a free-standing (111) film of 5 cation layers cut from polar orthorhombic (Pca21) Hf0.5Zr0.5O2, polar axis c, Hf and Zr in alternate planes, with 1 × (O replaced by N on the positive face and H⁺ added on the negative face) per 45 Å² cell
functional: r²SCAN+rVV10
remark: not checked against measurements
shear surface stress abs(f12) (axis 1 along the 7.14 Å lattice vector): 0.29 N/m